Computed values

Compound; Case; Theory; Remark; Result
Ti substituting for Al at the coincidence interface of RuAl(110) with Ti-terminated TiN(111); areal solute density 1/1.64 nm⁻², commensurate 13:21 surface cells, θ = 11.3°, ε(TiN) = 1.7%, -1.2%; RPBE; "the same calculation in r2SCAN missed its lab check; an idealized interface, with no sites tried inside the TiN; the conductor would break within itself first"; Rice-Wang strengthening energy per solute atom (positive = strengthening, negative = embrittling), solute remaining on the RuAl surface -0.07 eV
In-Ga-Zn oxide (amorphous, 2:1:3 metal atomic ratio); "Zn atom (bonded to 5 O; 3.41 Å from the defect) at an O vacancy (charge 0; the missing O was bonded to 1 In, 1 Ga and 2 Zn; nearest metals Zn at 1.6 Å, Zn at 1.6 Å, In at 2.0 Å, Ga at 2.3 Å and Zn at 3.3 Å)"; HSE06 on r²SCAN geometries; "such values missed their lab check; a learned potential made the glass"; zinc-67 quadrupolar coupling C_Q -21.1 MHz